(10-10)-oriented hexagonal Mn3Ir surface (P63/mmc, hexagonal), 4.5 Å film; DFT (PBE) (remark: doubtful); surface formation energy 2.81 J m⁻²
HfZrSi2 (Pmc21), (010) surface, 15.7 Å film; r2SCAN meta-GGA (remark: doubtful: it includes the strain energy of another functional's geometry); surface formation energy 2.40 J m⁻²
Mg5SSe3Te (Imm2), (100) surface, 4.3 Å film; AM05 (remark: doubtful: it includes the strain energy of another functional's geometry); surface formation energy 0.40 J m⁻²
(001)-oriented orthorhombic W2Mo surface (Fmmm, orthorhombic), 13.5 Å film; MACE-MPA-0 (machine-learned potential); surface formation energy 3.18 J m⁻²
(11-20)-oriented trigonal Ga3PAs2 surface (P3m1, trigonal), 7.9 Å film; DFT (PBE) (remark: doubtful: it includes the strain energy of another functional's geometry); surface formation energy 0.61 J m⁻²
In2PBi (R3m), (11-20) surface, 8.8 Å film; DFT (PBEsol); surface formation energy 0.34 J m⁻²
(11-20)-oriented rhombohedral MgSiN2 surface (R-3m, rhombohedral), 5.7 Å film; r2SCAN meta-GGA; surface formation energy 1.89 J m⁻²
TiRuTe (F-43m), (110) surface, 10.7 Å film; r2SCAN meta-GGA; surface formation energy 1.39 J m⁻²
LiAuSn2 (P-3m1), (10-10) surface, 15.0 Å film; r2SCAN meta-GGA (remark: doubtful: it includes the strain energy of another functional's geometry); surface formation energy 0.73 J m⁻²
(111)-oriented vacancy-ordered double perovskite Rb2TeCl6 surface (Fm-3m, cubic), 6.1 Å film; DFT-LDA (remark: doubtful: it includes the strain energy of another functional's geometry); surface formation energy 0.14 J m⁻²
AgSn2 (Fm-3m), (111) surface, 11.8 Å film; optB86b-vdW (remark: doubtful: it includes the strain energy of another functional's geometry); surface formation energy 0.61 J m⁻²
(001)-oriented orthorhombic InSc2N3 surface (Immm, orthorhombic), 9.6 Å film; PET-MAD-S 1.6 (machine-learned potential); surface formation energy 2.80 J m⁻²
epsilon-TiH2 (I4/mmm), (101) surface, 7.6 Å film; DFT (PBE); surface formation energy 1.27 J m⁻²
Cd5S2Se2Te (Imm2), (100) surface, 8.6 Å film; r2SCAN meta-GGA (remark: doubtful: it includes the strain energy of another functional's geometry); surface formation energy 0.34 J m⁻²
Zr2CN (P4/mmm), (110) surface, 4.6 Å film; PET-MAD-S 1.6 (machine-learned potential); surface formation energy 1.82 J m⁻²
(001)-oriented orthorhombic MoCo2B4 surface (Immm, orthorhombic), 6.2 Å film; MACE-MPA-0 (machine-learned potential); surface formation energy 2.46 J m⁻²